cubic Si (space group Fd3̄m), C interstitial at the 90° Shockley partial dislocation, Burgers vector 1/6⟨112⟩, line along ⟨110⟩, glide plane (111), core structure: glide set, with the double-period reconstruction, one defect per 15.4 Å of line by DFT-r2SCAN (remark: this method missed its lab check) => segregation energy to the dislocation with EF at VBM + 0.07 eV, sign chosen so that positive means attraction 1.81 eV, segregation energy to the dislocation with EF at VBM + 0.59 eV, sign chosen so that positive means attraction 1.86 eV